Computed values

[Sb(H3SiO4)(OH)5]− in water, octahedral, singlet, ligand bound by 1 O, protonated at O ×3; ligand, in any protonation state: silicate; B3LYP-D4/C-PCM with no outer waters; O-H bond length of the most positive H 0.969 Å; zero-point energy 300.2 kJ/mol; coordination number of Sb 6
As vacancy near the heterointerface of In0.5Al0.5As grown pseudomorphically on In0.5Ga0.5As(001), 9.5 Å from interface 2 on the In0.5Ga0.5As side, at a site with 2 Ga and 2 In nearest neighbours; HSE06 (remark: one site in one model; one charge is only metastable; the defect moves or rebonds away from this site; not converged with the cell's size; this method missed its lab check); vertical level above valence band of In0.5Ga0.5As (charge -2 to -3) 1.22 eV; relaxation energy after the vertical transition (charge -2 to -3) 0.24 eV; vertical level above valence band of In0.5Ga0.5As (charge -3 to -2) 0.76 eV; relaxation energy after the vertical transition (charge -3 to -2) 0.22 eV; mass-weighted displacement ΔQ between the charge states (-2/-3) 5.5 amu^½ Å
lone B ad-atom on Re(0001); r2SCAN+rVV10; distance to the nearest Re atom (at its lowest site) 2.08 Å; height above the clean surface's outermost atom (at its lowest site) 1.33 Å; Bader charge (at its lowest site) -0.38 e; magnitude of its Hirshfeld spin moment (at its lowest site) 0.00 μB; energy in the hcp hollow less that in the fcc hollow 0.377 eV
amorphous In-Zn oxide (In:Zn = 5:1), O atom (bonded to 2 In and 1 Zn; to 3 In and 1 Zn without the defect; 3.67 Å from the defect) at interstitial H (charge +1; as a hydroxyl; nearest metals In at 2.6 Å, In at 2.6 Å, In at 2.6 Å, In at 2.8 Å and Zn at 2.8 Å); HSE06 on r2SCAN geometries (remark: such values missed their lab check; a learned potential made the glass; includes a lasting rearrangement of the glass); quadrupole coupling C_Q of ¹⁷O 5.58 MHz
bare wurtzite ZnO(10-10), reaction H2 → H* + H* (dissociative adsorption), 1.34 nm² cell; r2SCAN+rVV10 (remark: charges from the smooth valence density); total Bader charge of the atoms that came from the gas (at the transition state) 0.04 e
amorphous ternary oxide containing indium and zinc in a mole ratio of 2 to 1, O atom (neighbours In at 2.00 Å (which has 4 O), In at 2.08 Å (5 O), In at 2.11 Å (5 O)), pristine structure from quench run 7, 1 eV line broadening, absolute energy scale set by the measured peak of ZnO; r2SCAN with a full core hole (remark: not checked against measurements; a learned potential made the glass); peak cross-section of the O K-edge absorption (the only peak) 1.09 Mb
a-Si:H with 10 at.% H (H12Si108 model), reaction Si-H + HBr → Si-Br + H2 of one molecule with one Si-H bond, one 1.49 Å Si–H bond picked for a low transition state, attacked Si bonded to H at 1.49 Å and Si at 2.37, 2.42 and 2.48 Å, leaving H bonded to 1 Si; r2SCAN+rVV10 (remark: not checked against measurements; a learned potential made the glass; some cells of the glass have a lower form); energy of the molecule beside the bond before it reacts (relative to the free gas and the empty glass) -0.11 eV
β-carborundum, pair made of N on the C site and a Si vacancy (N_C–V_Si), most stable geometry for each charge state; r2SCAN (remark: the spin is unsure; not checked against measurements); transition level above valence band (0/-1) 1.17 eV; pressure coefficient of the transition level's height above the valence band (0/-1) -5 meV/GPa; pressure coefficient of the transition level's depth below the conduction band (0/-1) 2 meV/GPa
an O vacancy near the interface of HfSiO4 on Si(001), 2.7 Å into the amorphous HfSiO4 from interface 1, the upper (001) face of Si against HfSiO4, at a site bonded to 2 Hf + 1 Si; HSE06 (remark: one site in one model); net spin moment (charge state +2) 0.00 μB; shortest distance across the vacancy, Hf-Hf (charge state +2) 3.82 Å
LaF3 (0001) surface, ligand transfer F* + Ga(CH3)3 → CH3* + GaF(CH3)2, which hands CH3 to a top La atom (originally bonded to 9 F), 1.33 nm² slab cell; transition-state theory on HSE06-D3(BJ)//r2SCAN+rVV10 (remark: r2SCAN+rVV10 missed its lab check on barriers; a higher saddle may lie on the way; a lower path may exist; the products lie above the transition state); log10 of the rate of crossing the barrier in s⁻¹ (from the gas at 1 Torr, per free site, 150 °C) -9.9; log10 of the rate of crossing the barrier in s⁻¹ (from the gas at 1 Torr, per free site, 250 °C) -8.2; log10 of the rate of crossing the barrier in s⁻¹ (from the gas at 1 Torr, per free site, 350 °C) -7.0; log10 of the rate constant of crossing the barrier in s⁻¹ (from the adsorbed state, 150 °C) -9.2; log10 of the rate constant of crossing the barrier in s⁻¹ (from the adsorbed state, 250 °C) -5.2; log10 of the rate constant of crossing the barrier in s⁻¹ (from the adsorbed state, 350 °C) -2.4
Al(CH3)2Cl adsorbed on Rh(100); detailed balance with unit sticking on RPBE//rev-vdW-DF2 (remark: the same calculation in rev-vdW-DF2 missed its lab check on binding energies; some starts fell apart, so it may be short-lived); log10 of the desorption rate constant in s⁻¹ (200 °C) 10.0; log10 of the desorption rate constant in s⁻¹ (300 °C) 11.4; log10 of the desorption rate constant in s⁻¹ (400 °C) 12.3
transition state in the aqueous oxidation of the Si-Ge bond of SiH2(GeH3)-GeH3 (a cluster model of SiGe) by H2O2, 4 further explicit waters, etchant at 1 mol/L, one-step oxidation; at this point: Si-O forms, Ge-O forms, Si-Ge breaks, O-O breaks and 4 H transfers; B3LYP-D4/C-PCM; Si-Ge distance (bond to the leaving group) 2.541 Å; magnitude of the imaginary frequency 504 cm-1; Si-O distance (forming bond) 1.799 Å; angle between the forming bond and the bond to the leaving group 72 degrees
rearranged form of bare β-Si3N4(0001), after adsorbing 18.7 H per nm², reaction 1/2 H2(g) → H(surface), 1.50 nm² cell; HSE06//r2SCAN+rVV10 (remark: not checked against measurements; a rebuilt layer, which a real surface needn't reach; its edge-sharing tetrahedra may be unusually reactive); mean reaction energy (from zero up to this coverage) -0.74 eV; mean reaction energy (from 12.0 per nm² up to this coverage) 0.22 eV
TiN(100) clean surface, reaction Ta(NMe2)5 → Ta(NMe2)4* + NMe2* (dissociative adsorption), in-plane supercell area 1.16 nm²; r2SCAN+rVV10 (remark: the path was followed in a higher electronic state); zero-point correction to the reaction energy (from the separated reactants to the product) -0.06 eV
amorphous phase of In-Ga-Zn-O with 3:1:1 cation stoichiometry, 16 non-hydroxyl O atoms (those within 4 Å of the defect) at an O vacancy holding two H (charge +2; as one H on metal and a hydroxyl; the missing O was bonded to 3 In and 1 Zn; nearest metals In at 2.1 Å, In at 2.2 Å, Zn at 2.7 Å, In at 2.7 Å and Zn at 2.9 Å); r2SCAN (remark: not checked against measurements; a learned potential made the glass; without the cell's charged background, about 0.2 eV higher per unit of positive charge); mean initial-state O 1s binding-energy shift (relative to the same atoms without the defect) 0.12 eV
In2O3 in the amorphous state, In atom (bonded to 6 O; 2.73 Å from the defect) at interstitial H (charge -1; as a hydroxyl; nearest metals In at 2.5 Å, In at 2.6 Å, In at 2.7 Å, In at 2.9 Å and In at 3.0 Å); HSE06 on r2SCAN geometries (remark: such values missed their lab check, which had only other elements; a learned potential made the glass; it may ionize in a larger cell; metals trap two of the electrons, and in HSE06 such forms are almost never as stable as charge +1); quadrupole coupling C_Q of ¹¹⁵In -168 MHz
α-aluminum(III) oxide in R-3c, no. 167, pair made of Cl on the O site and Zr on the Al site (Cl_O–Zr_Al), q = +1, S = 1/2, approximately C1 symmetry; r2SCAN on HSE06 geometries; net spin on all the Al atoms 0.04 electrons; net spin on all the Cl atoms 0.05 electrons; net spin on all the O atoms 0.23 electrons; net spin on all the Zr atoms 0.67 electrons
the reaction Mo(NH3)P(PF3)2* → MoP(PF3)2* + NH3* on Mo/N-terminated β-Mo2N(001); harmonic transition-state theory on r2SCAN+rVV10//rev-vdW-DF2 (remark: the same calculation in rev-vdW-DF2 missed its lab check on barriers; the program warned about an electronic state); log10 of the backward rate constant in s⁻¹ (300 °C, per site at unit coverages) 5.9
MoP (molybdenum monophosphide) in P-6m2, no. 187, Os diffusion via vacancies, replacing phosphorus, with a phosphorus-site vacancy as its partner; r2SCAN; Bader charge of Os (in the lowest state) -0.44 e; magnetic moment of Os (in the lowest state) 0 μB; relaxation volume (in the lowest state) -2.6 Å³; shortest Os-P distance (in the lowest state) 2.37 Å; shortest Os-Mo distance (in the lowest state) 2.50 Å
Hf(NH3)Cl adsorbed on Hf/N-terminated HfN(100); rev-vdW-DF2; net Bader charge on the adsorbate 0.07 e; work function change on adsorption (one adsorbate per 1.03 nm²) -0.66 eV; highest harmonic wavenumber of the adsorbate 3403 cm-1
amorphous ternary oxide containing indium and zinc in a mole ratio of 1 to 5, O atom (neighbours Zn at 1.94 Å (which has 3 O), Zn at 1.98 Å (4 O), Zn at 2.05 Å (4 O), Zn at 2.25 Å (3 O); 2.91 Å from the defect) at an O vacancy (charge 0; the missing O was bonded to 1 In and 3 Zn; nearest metals Zn at 1.5 Å, Zn at 2.0 Å, Zn at 2.4 Å, In at 2.5 Å and Zn at 3.1 Å), 1 eV smearing, energy calibration from the experimental ZnO peak position; LAK with a full core hole on r2SCAN geometries (remark: such values missed their lab check; a learned potential made the glass); onset of the O K-edge absorption (where the cross-section reaches 0.25 Mb) 531.34 eV; centroid of the O K-edge absorption (over 528 to 548 eV) 538.16 eV; peak energy of the O K-edge absorption (1st of 2 peaks) 534.6 eV; peak energy of the O K-edge absorption (2nd of 2 peaks) 537.8 eV
amorphous phase of In-Ga-Zn-O with 2:1:3 cation stoichiometry, O atom (bonded to 1 In and 3 Zn; 2.53 Å from the defect) at an O vacancy holding one H (charge -1; as H on metal; the missing O was bonded to 2 In and 2 Zn; nearest metals Zn at 1.5 Å, In at 1.7 Å, Zn at 2.1 Å, In at 2.5 Å and In at 3.5 Å); r2SCAN (remark: such values missed their lab check; a learned potential made the glass; it may ionize in a larger cell; metals trap two of the electrons, and in HSE06 such forms are almost never as stable as charge +1); quadrupole coupling C_Q of ¹⁷O -0.99 MHz; field-gradient asymmetry η 0.81
first transition state in the aqueous cleavage of the Si-Si bond of SiH(SiH3)2-SiH3 (a cluster model of silicon) by HF, 4 further explicit waters, etchant at 1 mol/L, associative path; at this point: Si-F forms and 2 H transfers; ωB97M-V/SMD//B3LYP-D4; Si-Si Wiberg bond order (bond to the leaving group) 0.85; intrinsic atomic orbital charge on the central Si 0.29 e; intrinsic atomic orbital charge on the leaving Si 0.21 e; Si-F Wiberg bond order (forming bond) 0.21
TiSi2 (titanium disilicide) in Fddd, no. 70, solute Cd atoms, chemical-potential range limited by precipitation of the pure elements or by vacancies forming spontaneously, without other compounds as competing phases; PBEsol on r2SCAN geometries (remark: the same calculation in r2SCAN missed its lab check); equilibrium activation energy of diffusion by Si vacancies, from its most stable site (Ti-rich) 2.44 eV; equilibrium activation energy of diffusion by Si vacancies, from its most stable site (Si-rich) 3.84 eV
ordered Hf0.5Zr0.5O2 in Pc, no. 7, pair made of Al on the Zr site and Ga on the Hf site (Al_Zr–Ga_Hf), polar orthorhombic, layer-by-layer Hf/Zr ordering on (001), defect charge -2; r2SCAN; Bader charge of O (one atom 2.9 Å from the defect's centre, the higher in value of 2 sorts there) -1.28 e; Bader charge of O (one atom 3.0 Å from the defect's centre) -1.33 e; Bader charge of Zr (one atom 3.0 Å from the defect's centre) 2.66 e; Bader charge of O (one atom 3.1 Å from the defect's centre) -1.33 e; Bader charge of O (one atom 3.2 Å from the defect's centre) -1.43 e; Bader charge of O (one atom 3.6 Å from the defect's centre) -1.40 e
diamond cubic elemental silicon in Fd-3m, no. 227, substitutional S (S_Si), electrically neutral; PBEsol (remark: rough, as its electronic state depends on the k-points); distance from S to Si (the 4 nearest Si) 2.45 Å
monoclinic zirconium(IV) oxide in P21/c, no. 14, interstitial vanadium diffusion, path: the lowest for long-range travel along one line, charge +2; r2SCAN (remark: a rival form or path lies close; the supercell may bias an open shell's anisotropy; a doubtful electronic state; it may have changed its form; not checked against measurements); migration barrier at -2% biaxial strain in the (001) plane 2.344 eV; migration barrier at +2% biaxial strain in the (001) plane 2.092 eV
Ti3SiC2 (titanium carbosilicide) in P63/mmc, no. 194, single additional In atom, in a Si site, the original Si pushed off it; r2SCAN; Bader charge of In -0.61 e; magnetic moment of In 0 μB; relaxation volume 17.5 Å³; shortest In-Ti distance 2.77 Å; shortest In-Si distance 3.00 Å; shortest In-C distance 3.59 Å
bare Au(111) substrate, ordered monolayer of the phosphonic acid C12H24F3O3P (R-PO(OH)2 → RPO3H* + ½ H2, R = 12,12,12-trifluorododecyl), grafting density 4.58 molecules/nm², 1 per simulation cell; BEEF-vdW on rev-vdW-DF2 geometries (remark: not checked against measurements; without the herringbone reconstruction); reaction energy per molecule (from the uncoated surface and the gas, negative if favourable) -0.76 eV; work function of the uncoated surface 5.34 eV
monoclinic hafnium(IV) oxide in P21/c, no. 14, pair made of W on the Hf site and an O vacancy (W_Hf–V_O), charge 0, spin 1, on the O site with 4 Hf at a mean 2.20 Å, about C1 symmetry, nucleus: W with 6 O at 2.06 to 2.19 Å, part of the defect and with the most spin; DD-PBE0 on HSE06 geometries (remark: transition-metal guests' couplings missed their lab check; much of the isotropic part may be the PAW potential's error; the PAW potential made test molecules' isotropic parts too large; the orbital term is left out, and may be large; the isotropic part lacks core polarization); isotropic ¹⁸³W hyperfine coupling a -164 MHz
layered hexagonal GaN alloyed with Zn and Ti (16.7% and 16.7% of the cation sublattice, respectively), flat layers imposed, in-plane cell vectors of the wurtzite phase's (0001) plane scaled by +2% biaxial strain, one special quasi-random Ga32Zn8Ti8N48 cell; LDA (remark: not checked against measurements); energy relative to the wurtzite film 302.4 meV per formula unit
homogeneous gas reaction Sn(CH3)4 + GeH2 → Sn(GeH2CH3)(CH3)3 (bond insertion); ωB97X-D3(BJ); reaction entropy at 298 K and 1 bar -137.7 J/(mol K); zero-point contribution to the reaction enthalpy 15.6 kJ/mol